compound & space group & case & method & remark & result \\
\hline
SnGe$_7$ & Amm2 & neutral Ge monovacancy (V$_\text{Ge}$) (site 5 of 5), 32-atom supercell & GGA-PBE & - & near-Fermi-level density of states (DOS, window half-width ≈ 0.4 eV) 0.208 states/eV per atom \\
InBPAs & P3m1 & - & GGA-PBE & - & near-Fermi-level density of states (DOS, window half-width ≈ 0.4 eV) 0.079 states/eV per atom \\
TaNb$_3$N$_4$ & Pmm2 & neutral Ta monovacancy (V$_\text{Ta}$), 32-atom supercell & r²SCAN & - & near-Fermi-level density of states (DOS, window half-width ≈ 0.4 eV) 0.238 states/eV per atom \\
vulcanite copper monotelluride & Pmmn & - & LDA & - & near-Fermi-level density of states (DOS, window half-width ≈ 0.4 eV) 0.397 states/eV per atom \\
Hf$_3$Mo$_2$WN$_6$ & P3 & - & r²SCAN & - & near-Fermi-level density of states (DOS, window half-width ≈ 0.4 eV) 0.165 states/eV per atom \\
rock-salt hafnium nitride & Fm-3m & - & r²SCAN+SOC & - & near-Fermi-level density of states (DOS, window half-width ≈ 0.4 eV) 0.294 states/eV per atom \\
D022 zirconium trialuminide & - & substitutional Ga impurity at the Al site (Ga$_\text{Al}$) (site 2 of 2), sublattice concentration 1/27 & GGA-PBEsol & - & near-Fermi-level density of states (DOS, window half-width ≈ 0.4 eV) 0.357 states/eV per atom \\
FePtPdNi & Pmmm & - & vdW-DF & - & near-Fermi-level density of states (DOS, window half-width ≈ 0.4 eV) 0.933 states/eV per atom; DOS spin polarization near E$_F$ -54.94 %; maximum local spin moment 3.149 Bohr magnetons \\
TiNb2MoN4 & Pmm2 & neutral Mo vacancy, 32-atom cell & GGA-PBEsol & - & near-Fermi-level density of states (DOS, window half-width ≈ 0.4 eV) 0.288 states/eV per atom \\
TiHfZrNbO$_8$ & Pmmm & - & GGA-PBE & doubtful & near-Fermi-level density of states (DOS, window half-width ≈ 0.4 eV) 0.310 states/eV per atom \\
Hg$_2$STe & R3m & substitutional In impurity at the Hg site (In$_\text{Hg}$) (next to 1 S and 3 Te), sublattice concentration 1/14 & LDA & - & near-Fermi-level density of states (DOS, window half-width ≈ 0.4 eV) 0.099 states/eV per atom \\
C14 CaMg$_2$ & - & substitutional La impurity at the Ca site (La$_\text{Ca}$), sublattice concentration 1/12 & GGA-PBEsol & - & near-Fermi-level density of states (DOS, window half-width ≈ 0.4 eV) 0.703 states/eV per atom \\
CaLa & Pm-3m & - & GGA-PBE & - & near-Fermi-level density of states (DOS, window half-width ≈ 0.4 eV) 1.446 states/eV per atom; Hill shear modulus 15.44 GPa; E$_{VRH}$ 38.84 GPa; C$_{11}$ 35.38 GPa; C$_{12}$ 22.34 GPa; C$_{44}$ 27.16 GPa \\
HfZrNbN$_3$ & Imm2 & - & r²SCAN & - & near-Fermi-level density of states (DOS, window half-width ≈ 0.4 eV) 0.320 states/eV per atom \\
Cu$_2$Al$_3$ & P-3m1 & substitutional Pt impurity at the Cu site (Pt$_\text{Cu}$), sublattice concentration 1/12 & r²SCAN & - & near-Fermi-level density of states (DOS, window half-width ≈ 0.4 eV) 0.237 states/eV per atom \\
TiTaC$_2$ & R-3m & substitutional Zr impurity at the Ta site (Zr$_\text{Ta}$), sublattice concentration 1/8 & GGA-PBE & - & near-Fermi-level density of states (DOS, window half-width ≈ 0.4 eV) 0.273 states/eV per atom \\
Ti$_5$Ni$_3$Si$_8$ & Pm & - & WC & - & near-Fermi-level density of states (DOS, window half-width ≈ 0.4 eV) 0.495 states/eV per atom \\
frohbergite (iron ditelluride) & - & substitutional As impurity at the Te site (As$_\text{Te}$), sublattice concentration 1/16 & r²SCAN & - & near-Fermi-level density of states (DOS, window half-width ≈ 0.4 eV) 0.309 states/eV per atom \\
Hf$_4$ZrC$_5$ & C2/m & neutral C monovacancy (V$_\text{C}$) (next to 6 Hf), 30-atom supercell & r²SCAN+rVV10 & - & near-Fermi-level density of states (DOS, window half-width ≈ 0.4 eV) 0.149 states/eV per atom \\
Pt$_{10}$In$_2$AsP & Pmmm & substitutional Ga impurity at the Pt site (Ga$_\text{Pt}$) (site 5 of 5), doped with 10% gallium & TPSS & - & near-Fermi-level density of states (DOS, window half-width ≈ 0.4 eV) 0.345 states/eV per atom \\
AgPb$_3$ & Fm-3m & - & GGA-PBE & - & near-Fermi-level density of states (DOS, window half-width ≈ 0.4 eV) 0.602 states/eV per atom; maximum zone-centre phonon frequency ω$_{max}$ of the modelled cell 65.74 cm^-1 \\
ZrTiTe$_4$ & - & substitutional Nb impurity at the Zr site (Nb$_\text{Zr}$) in a sheet, doped with 25% niobium & PW91 & - & near-Fermi-level density of states (DOS, window half-width ≈ 0.4 eV) 0.493 states/eV per atom \\
InGaAsBi & Pmm2 & - & LDA & - & near-Fermi-level density of states (DOS, window half-width ≈ 0.4 eV) 0.152 states/eV per atom \\
ZrSc$_2$Ru$_3$P$_3$ & Amm2 & - & WC & - & near-Fermi-level density of states (DOS, window half-width ≈ 0.4 eV) 0.471 states/eV per atom \\
D011 nickel trialuminide & - & substitutional Ga impurity at the Al site (Ga$_\text{Al}$) (9-fold site), doped with 8.33% gallium & optB88-vdW & - & near-Fermi-level density of states (DOS, window half-width ≈ 0.4 eV) 0.282 states/eV per atom \\
TaNbCo$_4$ & F-43m & neutral Ta-on-Co antisite defect (Ta$_\text{Co}$), 24-atom supercell & LAK & - & near-Fermi-level density of states (DOS, window half-width ≈ 0.4 eV) 0.818 states/eV per atom; DOS spin polarization near E$_F$ -11.00 %; maximum local spin moment 1.718 Bohr magnetons \\
TaWMo & I4mm & neutral interstitial H atom (H$_\text{i}$), 27-atom supercell & GGA-PBE & - & near-Fermi-level density of states (DOS, window half-width ≈ 0.4 eV) 0.418 states/eV per atom \\
TaWS$_2$Se$_2$ & P3m1 & neutral interstitial F atom (F$_\text{i}$), 24-atom supercell & GGA-PBEsol & doubtful & near-Fermi-level density of states (DOS, window half-width ≈ 0.4 eV) 0.337 states/eV per atom \\
ZrTiAs$_2$ & P-6m2 & substitutional Sn impurity at the As site (Sn$_\text{As}$) (next to 6 Zr), sublattice concentration 1/16 & RPBE & - & near-Fermi-level density of states (DOS, window half-width ≈ 0.4 eV) 0.449 states/eV per atom \\
HfScW2VMo & Cm & - & optB88-vdW & - & near-Fermi-level density of states (DOS, window half-width ≈ 0.4 eV) 1.171 states/eV per atom; E$_{mix}$ (ref. HfScW$_2$Mo$_2$ and HfScW$_2$V$_2$, both Imm2) -18.43 meV atom⁻¹ \\
In$_5$P$_3$Bi$_2$ & I-4m2 & - & rVV10 & doubtful & near-Fermi-level density of states (DOS, window half-width ≈ 0.4 eV) 0.110 states/eV per atom \\
CsHg$_2$ & Fd-3m & - & WC & doubtful & near-Fermi-level density of states (DOS, window half-width ≈ 0.4 eV) 0.676 states/eV per atom \\